DFT results

- clean W(110), tetrakis(dimethylamido)hafnium adsorbed on a full inhibitor layer of tris(dimethylamino)(methyl)silane (bound by SiMe(NMe2)3 → SiC5H15N2* + C2H6N*; 1.3 per nm²), 1.48 nm² cell: transition-state theory on rev-vdW-DF2//r²SCAN+rVV10 (remark: not checked against measurements; the inhibitors move aside, over an unknown barrier; with estimated vibrations) Arrhenius E_des for intact molecular desorption at 250 °C 0.68 eV, log10 of the first-order rate constant for molecular desorption in s⁻¹ at 150 °C 10.9, log10 of the first-order rate constant for molecular desorption in s⁻¹ at 250 °C 12.5
- β-Si3N4(0001) with 6.0 OH and 6.0 NH per nm², carrying the product of O-H* + Ru(EtCp)(NC4H4) → O-Ru(EtCp)* + pyrrole, reaction Ru(EtCp)* + H2 → RuH* + EtCpH, 1.50 nm² cell: r²SCAN+rVV10 (remark: not checked against measurements; a spin crossing wasn't calculated; the saddle may be that of another motion; the slab has a lower form) activation barrier from the adsorbed state 4.21 eV, TS energy relative to separated reactants 3.59 eV
- amorphous HfO2 film surface with an areal OH density of 6.7/nm², reaction O-H* + Hf(MeCp)2Me(OMe) → O-Hf(MeCp)2Me* + MeOH (Hf(MeCp)2Me(OMe) = methoxo(methyl)bis(methylcyclopentadienyl)hafnium) at a full inhibitor layer of ethanol (bound by EtOH + OH* → C2H5O* + H2O; 5.9 per nm²), 1.19 nm² cell: r²SCAN+rVV10 (remark: not checked against measurements; a surface atom is drawn up, over an unknown barrier; an unconfirmed saddle; one patch of a glass that a learned potential made) TS energy relative to separated reactants 2.05 eV, activation barrier from the adsorbed state 2.89 eV, increase in TS energy caused by the inhibitor, relative to the uninhibited surface, each at its best site 2.76 eV
- bare c-TaN(100) (distorted), tricarbonyl(1,3-cyclohexadiene)ruthenium adsorbed, 1.54 nm² cell: transition-state theory on optB88-vdW//r²SCAN+rVV10 (remark: not checked against measurements; a structure isn't fully relaxed; its electronic state is in doubt; the ideal slab's distortion is peculiar to this cell) Arrhenius E_des for intact molecular desorption at 250 °C 2.89 eV, log10 of the first-order rate constant for molecular desorption in s⁻¹ at 150 °C -12.5, log10 of the first-order rate constant for molecular desorption in s⁻¹ at 250 °C -5.9, log10 of the first-order rate constant for molecular desorption in s⁻¹ at 350 °C -1.4, log10 of the first-order rate constant for molecular desorption in s⁻¹ at 450 °C 1.7
- amorphous SiO2 with 4.1 OH per nm², reaction O-H* + Cu(hfac)2 → O-Cu(hfac)* + Hhfac (Cu(hfac)2 = bis(hexafluoroacetylacetonato)copper), 2.90 nm² cell, gas at 10 Pa: transition-state theory on optB88-vdW//r²SCAN+rVV10 (remark: r2SCAN+rVV10 missed its lab check on sticking probabilities; one patch of a glass that a learned potential made; the slab has a lower form) lg(r_net / s⁻¹) per site, competing pathways excluded, T = 150 °C -0.1, lg(r_net / s⁻¹) per site, competing pathways excluded, T = 250 °C 2.6, lg(r_net / s⁻¹) per site, competing pathways excluded, T = 350 °C 2.2, lg(r_net / s⁻¹) per site, competing pathways excluded, T = 450 °C 1.5
- unpassivated (010)-oriented NiSi (Pnma axes, with b the smallest lattice constant), reaction RuCp2 → C10H9Ru* + H* (by C-H scission; RuCp2 = bis(cyclopentadienyl)ruthenium), 1.13 nm² cell, gas at 10 Pa: transition-state theory on optB88-vdW//r²SCAN+rVV10 (remark: r2SCAN+rVV10 missed its lab check on sticking probabilities; a higher saddle may lie on the way; crowded by its periodic images; the slab has a lower form; with estimated vibrations) log10 k_r (reverse reaction, k_r in s⁻¹) at 250 °C 4.9, base-10 logarithm of the reactive sticking coefficient, 250 °C 0.0
- Ru(0001) surface covered by disordered RuO2 with 3.8 OH/nm² (Ru native-oxide model), reaction C4H12NSi* + H2 → C4H13NSi + H* at a full inhibitor layer of bis(dimethylamino)dimethylsilane (bound by SiMe2(NMe2)2 + H* → SiC4H12N* + C2H7N; 1.9 per nm²), 1.57 nm² cell: r²SCAN+rVV10 (remark: one patch of a glass that a learned potential made; the reference surface relaxed to a lower form) d_H-O (new bond, product state) 0.98 Å
- clean Ru(0001), tris(dimethylamino)silane adsorbed on a full inhibitor layer of butanethiol (bound by BuSH → C4H9S* + ½ H2; 5.7 per nm²), less one molecule per cell,, 1.57 nm² cell: r²SCAN+rVV10 minimum distance between hydrogen atoms of the molecule and hydrogen atoms of the inhibitors 2.15 Å, height of the precursor's Si relative to the undisturbed layer's topmost non-H atom 1.8 Å, Bader net charge of the adsorbate 0.00 e
- clean Mo(110), reaction Mo(CO)6 → Mo(CO)5* + CO* at a full inhibitor layer of C6H6 (bound by C6H6 → C6H5* + ½ H2; 2.6 per nm²), 1.54 nm² cell, gas at 10 Pa: transition-state theory on optB88-vdW//r²SCAN+rVV10 (remark: not checked against measurements; from a constrained structure, not a true saddle; the inhibitors move aside, over an unknown barrier; the rate leaves out the wait in a deeper state, so may be far too fast; the top is only an upper limit; the top may be a constrained point on the way into the layer; with estimated vibrations) lg(r_net / s⁻¹) per site, competing pathways excluded, T = 150 °C -3.2, lg(r_net / s⁻¹) per site, competing pathways excluded, T = 250 °C -3.2, lg(r_net / s⁻¹) per site, competing pathways excluded, T = 350 °C -3.2
- bare Cu(111), reaction C2H2N3* + H2 → triazole + H* at a full inhibitor layer of 1,2,4-triazole (bound by triazole → C2H2N3* + ½ H2; 5.4 per nm²), 1.48 nm² cell, gas at 10 Pa: transition-state theory on rev-vdW-DF2//r²SCAN+rVV10 (remark: r2SCAN+rVV10 missed its lab check on layers' densities and losses; a higher saddle may lie on the way; a lower path may exist; an unconfirmed saddle; with estimated vibrations) log10 k_r (reverse reaction, k_r in s⁻¹) at 250 °C 4.3, base-10 logarithm of the reactive sticking coefficient, 250 °C -11.9
- bare TiN(100), bis(ethylcyclopentadienyl)ruthenium adsorbed on a full inhibitor layer of imidazole (bound by imidazole → C3H3N2* + ½ H2; 3.9 per nm²), 1.78 nm² cell: r²SCAN+rVV10 smallest separation between an H atom of the molecule and an C atom of an inhibitor 2.52 Å, height of the precursor's Ru relative to the undisturbed layer's topmost non-H atom 2.1 Å, Bader net charge of the adsorbate 0.19 e
- clean Pt(111), reaction Ru(tmm)(CO)3 → Ru(tmm)(CO)2* + CO* (Ru(tmm)(CO)3 = tricarbonyl(trimethylenemethane)ruthenium) at a full inhibitor layer of 3-hexyne (bound by hexyne → C6H9* + ½ H2; 3.0 per nm²), less one molecule per cell,, 1.67 nm² cell, gas at 10 Pa: transition-state theory on optB88-vdW//r²SCAN+rVV10 (remark: not checked against measurements; from a constrained structure, not a true saddle; the product can fall back, so it assumes a further step that takes 1 s; the top may be a constrained point on the way into the layer; with estimated vibrations) lg(r_net / s⁻¹) per site, competing pathways excluded, T = 150 °C -2.4, lg(r_net / s⁻¹) per site, competing pathways excluded, T = 250 °C -4.5, lg(r_net / s⁻¹) per site, competing pathways excluded, T = 350 °C -5.9
- wurtzite CoO(0001) with 5.7 bridging OH per nm² (a model of native cobalt oxide), reaction O-H* + HfCl4 → O-HfCl3* + HCl at a full inhibitor layer of (dimethylamino)trimethylsilane (bound by SiMe3(NMe2) + H* → SiC3H9* + C2H7N; 2.8 per nm²), less one molecule per cell,, 1.40 nm² cell: HSE06-D3(BJ)//r²SCAN+rVV10 (remark: not checked against measurements; from a constrained structure, not a true saddle; the products lie above the transition state) TS energy relative to separated reactants -2.63 eV, increase in TS energy caused by the inhibitor, relative to the uninhibited surface, each at its best site 0.07 eV
- amorphous Al2O3 film surface with an areal OH density of 7.2/nm², reaction O-H* + MoO2Cl2 → O-MoO2Cl* + HCl at a full inhibitor layer of butylsilane (bound by SiH3(nBu) + H* → SiC4H11* + H2; 2.7 per nm²), less one molecule per cell,, 1.11 nm² cell: HSE06-D3(BJ)//r²SCAN+rVV10 (remark: not checked against measurements; one patch of a glass that a learned potential made; the slab has a lower form) reaction energy to the adsorbed products, relative to the separated reactants -0.54 eV
- clean Co(0001), reaction MoCl5 → MoCl5* (between the inhibitors) at a full inhibitor layer of ethanol (bound by EtOH → C2H5O* + ½ H2; 5.4 per nm²), 1.47 nm² cell: r²SCAN+rVV10 (remark: not checked against measurements; the adsorbed precursor is ionized, so this holds only at about one per cell; the inhibitors move aside, over an unknown barrier; the top may be a constrained point on the way into the layer) activation barrier from the adsorbed state 0.39 eV
- bare Ru(0001) versus α-cristobalite SiO2(101) with 4.9 OCH3 per nm², initial uptake of RuO4 with no inhibitor, precursor at 10 Pa: transition-state theory on rev-vdW-DF2//r²SCAN+rVV10 (no better than guessing on published processes) (remark: this method missed its lab check on sticking probabilities; first steps on ideal surfaces, not a film's selectivity; this approach missed its lab check on selectivity; uptake on Ru(0001) may be too high) log10 of the uptake rate on Ru(0001) over that on methoxylated cristobalite (150 °C) 10.9, log10 of the uptake rate on Ru(0001) over that on methoxylated cristobalite (250 °C) 9.7, log10 of the uptake rate on Ru(0001) over that on methoxylated cristobalite (350 °C) 8.9